Task: estimate the RPBE//rev-vdW-DF2 result for CH3O adsorbed at the Ru/Si-terminated (110) face of CsCl-type RuSi (remark: the same calculation in rev-vdW-DF2 missed its lab check).
Answer: energy of formation from CH4(g), H2O(g) and H2(g) 1.17 eV

Q: What does hybrid DFT (HSE06) give for the O2 interstitial in amorphous In-Zn oxide with a cation ratio of In:Zn = 5:1 (relative to O2 gas with E_F at the conduction band minimum, for a void-adjacent site whose q = 0 configuration is triplet O2 with neither O metal-bound) (remark: a learned potential made the glass; not checked against measurements, and a related check on crystals missed; without dispersion; one site in one model)?
A: The defect formation energy E^f[X^q] for q = 0 is 1.30 eV and the defect formation energy E^f[X^q] for q = -2 is 0.37 eV.

Task: estimate the DFT (r2SCAN) result for O vacancy in the vicinity of the a-In3GaZn2O8/a-HfO2 interface (1.7 Å from interface 1 in a-In3GaZn2O8, coordinated by 1 Ga, 2 In and 1 Zn, E_F at the a-In3GaZn2O8 VBM, chemical potential referenced to O2 molecules) (remark: one site in one model; a nearby site is lower; a lower state of another sort isn't counted; a lower structure may be missing; not checked against measurements).
Answer: E^f (q = +2) 2.29 eV

Task: estimate the optB88-vdW//rev-vdW-DF2 result for CHCCCHC on the Si-terminated C49-TiSi2(021) surface (a < c < b) (remark: the same calculation in rev-vdW-DF2 missed its lab check; the surface itself rearranges).
Answer: ΔE_form (ref. CH4(g) and H2(g)) 6.28 eV

Q: What does r2SCAN+rVV10//rev-vdW-DF2 give for CN adsorbed on Hf/N-terminated HfN(100) (remark: the same calculation in rev-vdW-DF2 missed its lab check; the program warned about an electronic state)?
A: The energy of formation from CH4(g), NH3(g) and H2(g) is 1.41 eV.

Q: What does optB88-vdW//rev-vdW-DF2 give for COH adspecies on the Si termination of Mo3Si(110) (remark: the same calculation in rev-vdW-DF2 missed its lab check)?
A: The energy of formation from CH4(g), H2O(g) and H2(g) is 2.05 eV.

Q: What does rev-vdW-DF2 give for the AlHF/Ir(111) adsorption system (remark: this method missed its lab check; a bond is so stretched that an adsorbate may be little more than its pieces)?
A: The E_f relative to Al(s) and HF(g) is -3.92 eV.

Q: What does rev-vdW-DF2 give for the CH3CH2C(O)CHCHCHC/Ru(0001) adsorption system (remark: this method missed its lab check)?
A: The energy of formation from CH4(g), H2O(g) and H2(g) is 5.08 eV.